DFT results

Li(100) [Im-3m] covered by LaMg<sub>2</sub>(100) [Fd-3m] by r²SCAN+rVV10 -> work of separation 1.25 J/m², shortest distance across 2.74 Å, contact potential 0.19 eV
Cmcm TlI(001) on F-43m ZnSe(110) by r²SCAN+rVV10 -> work of separation 0.38 J/m², shortest distance across 2.72 Å, interface dipole -0.95 eV
1L-GaTe supported on Al(100) by r²SCAN+rVV10 -> unrelaxed work of separation 0.296 J/m², spacing 3.513 Å, work function of the contact 4.401 eV, change of vacuum level on adding the sheet -0.116 eV
N-for-Si substitution at the Al/Si interface, Al(001) on Si(001), 1.69×10¹⁴ per cm² by HSE06 hybrid DFT (remark: another sort of site lies lower; the contact is strongly strained; a lone dopant may differ; an idealized interface; the same calculation in r2SCAN failed its lab check) -> segregation energy (from the interior of Si) -2.56 eV
P-4m2 AlInAs2(001) [zincblende (100)] on I4/mmm Ba3In2O6(001) by r²SCAN+rVV10 with HSE06 band edges -> valence offset (film less substrate) 1.99 eV, conduction offset (film less substrate) 1.27 eV
monolayer WSeTe stacked on monolayer HfSe<sub>2</sub> by HSE06 with r²SCAN's spin-orbit shift (remark: unreliable, as it has next to no gap) -> calculated lower sheet's gap 1.132 eV, calculated upper sheet's gap 1.493 eV
Pd<sub>2</sub>As/3C-SiC(110) by r²SCAN with HSE06 band edges (remark: this method failed its lab check) -> electron barrier 0.72 eV, hole barrier 1.50 eV
In<sub>0.875</sub>Ga<sub>0.125</sub>As<sub>0.625</sub>P<sub>0.375</sub>/In<sub>0.875</sub>Ga<sub>0.125</sub>As<sub>0.4375</sub>P<sub>0.5625</sub> heterojunction on a (001) InP substrate by HSE06 + SOC -> electron barrier from the first layer into the second 0.098 eV, hole barrier from the first layer into the second 0.112 eV, calculated first layer's gap 0.729 eV, calculated second layer's gap 0.939 eV
LaGa0.5Lu0.5O3/Sr0.5Pb0.5TiO3 on NdScO3(001) by a dielectric-dependent hybrid + SOC (remark: this method failed a lab check: barrier for electrons) -> electron barrier from the first layer into the second -3.261 eV
MgWO<sub>4</sub>(010) [P2/c] covered by AlGaN<sub>2</sub>(010) [Pmc2<sub>1</sub>] [wurtzite (10-10)] by r²SCAN+rVV10 -> work of separation 1.57 J/m², shortest distance across 2.02 Å, interface dipole 1.13 eV
C in place of As at the interface of Al(001) on GaAs(001), ending in As, 1.56×10¹⁴ per cm² by HSE06 hybrid DFT (remark: an idealized interface; the same calculation in r2SCAN failed its lab check on Si and Ge) -> electron barrier 0.90 eV, hole barrier 0.45 eV
W5Si3 on InGaAs2(001) by r2SCAN meta-GGA -> interface energy 1.41 J/m²
CdSe(110) [F-43m] covered by GeS(100) [Pnma] by r²SCAN+rVV10 -> work of separation 0.28 J/m², shortest distance across 3.23 Å, interface dipole -0.20 eV
TiSi<sub>2</sub>(010) [Cmcm]/InN(10-10) [P6<sub>3</sub>mc] Schottky contact by r²SCAN+rVV10 with HSE06 band edges (remark: this method failed a lab check: a barrier's change between two metals on one substrate) -> electron barrier -0.76 eV, hole barrier 1.44 eV
monolayer SnSe<sub>2</sub> stacked on monolayer Sb<sub>2</sub>Te<sub>2</sub>Se by r²SCAN+rVV10 (remark: unreliable, as it has next to no gap) -> binding energy 14.20 meV/Å², spacing 3.541 Å, interface dipole 0.167 eV
Cu<sub>2</sub>CdGeTe<sub>4</sub>(001) [I-42m] covered by HfGe<sub>2</sub>(010) [Cmcm] by r²SCAN+rVV10 -> shortest distance across 2.31 Å, interface dipole -0.89 eV
Hf<sub>2</sub>Pd/diamond(110) by r²SCAN with HSE06 band edges (remark: this method failed its lab check) -> electron barrier 4.37 eV, hole barrier 0.93 eV
InGaAs<sub>2</sub>(112) [P-4m2] [zincblende (110)]/BeTe(110) [F-43m] heterojunction by HSE06 hybrid DFT (remark: not checked against measurements) -> valence offset (film less substrate) 0.29 eV, conduction offset (film less substrate) -1.50 eV
Fm-3m YSb(100) on P4/nmm PrOI(001) by r²SCAN+rVV10 -> shortest distance across 3.85 Å, interface dipole 0.36 eV
PtGe<sub>2</sub>/InP(001) by r2SCAN meta-GGA -> interface energy 0.64 J/m²
Si<sub>2</sub>CN<sub>4</sub>(100) [Aea2] covered by HoHg(100) [Pm-3m] by r²SCAN+rVV10 (remark: this method failed a lab check: work of separation) -> work of separation 2.73 J/m²
Fm-3m Co2MnSi(111) on C2/m MnPS3(001) by r²SCAN+rVV10 (remark: this method failed a lab check: work of separation) -> work of separation 1.94 J/m²
crystalline NbRu on amorphous ZrO2 with 2 O/nm² between them by r²SCAN with HSE06 band edges (remark: a learned potential made the glass; doubtful) -> hole barrier 3.837 eV
GeO<sub>2</sub> on Ge(001) with B incorporated on Ge sites at the interface, 1.55×10¹⁴ per cm² by r2SCAN meta-GGA (remark: includes band bending; a lone dopant may differ; an idealized interface; this method failed its lab check) -> potential step from the dopant (rise of GeO2's bands against Ge's) 0.38 eV
CaZrO<sub>3</sub>/SrZrO<sub>3</sub> heterojunction on a (001) SrZrO<sub>3</sub> substrate by a dielectric-dependent hybrid + SOC (remark: this method failed a lab check: barrier for electrons) -> electron barrier from the first layer into the second -0.154 eV
Ti on ZnTe(110) by r2SCAN meta-GGA -> interface energy 0.00 J/m²
ZrSi/Si(110), with interfacial S by r2SCAN meta-GGA -> interface energy 1.09 J/m²
4H-SiC channel with an a-Sc<sub>0.6</sub>La<sub>0.4</sub>O<sub>1.5</sub> dielectric by r²SCAN with hybrid band edges (remark: a learned potential made the glass; this method failed a lab check: barrier for electrons) -> electron barrier 0.667 eV
Zn in place of Al, Ga or In at the interface of In0.5Al0.5As on In0.5Ga0.5As(001), 1.44×10¹⁴ per cm² by r2SCAN meta-GGA -> energy relative to the main interface site (in place of In, in the interior of In0.5Ga0.5As) 0.01 eV, energy relative to the main interface site (in place of Ga, in the interior of In0.5Ga0.5As) -0.03 eV, energy relative to the main interface site (in place of Ga, in the eighth atomic layer of In0.5Ga0.5As) -0.03 eV, energy relative to the main interface site (in place of In, in the fourth atomic layer of In0.5Ga0.5As) 0.04 eV, energy relative to the main interface site (in place of Ga, in the fourth atomic layer of In0.5Ga0.5As) 0.00 eV, energy relative to the main interface site (in place of In, in the second atomic layer of In0.5Ga0.5As) 0.08 eV
MoP(10-10) [P-6m2] covered by AuSn<sub>4</sub>(010) [Ccce] by r²SCAN+rVV10 -> work of separation 1.18 J/m², shortest distance across 2.51 Å, contact potential -1.13 eV
TiGe<sub>2</sub>(010)/Ge(001) contact with Si dopant atoms on interfacial Ge sites, 1.24×10¹⁴ per cm² by r2SCAN meta-GGA (remark: the Fermi level reaches a band edge; an idealized interface; this method failed its lab check) -> electron barrier 0.32 eV, hole barrier 0.03 eV
CsH(110) [Fm-3m] covered by Pt<sub>3</sub>Si(10-1) [C2/m] by r²SCAN+rVV10 (remark: this method failed a lab check: work of separation) -> work of separation 1.44 J/m²